Simulation summary

| Crystal | Symmetry | Method | Result |
|---|---|---|---|
| Na3H2F | P-3m1 | r2SCAN | hole mass (in the ab plane) 2.4 m_e |
| TaNb<sub>2</sub>Mn<sub>9</sub> | R-3m, No. 166 | r2SCAN | net moment 0.00 μB per atom |
| BaSnVF6 | P1 | HSE06 | calculated band gap 3.01 eV |
| C<sub>7</sub>H<sub>13</sub>CoN<sub>6</sub> | P2<sub>1</sub>/m, No. 11 | r²SCAN+rVV10 | gap slope with pressure 11.7 meV/GPa; calculated gap slope with log volume -0.18 eV; calculated least direct gap slope with log volume -0.41 eV; hydrostatic bulk modulus 15.1 GPa |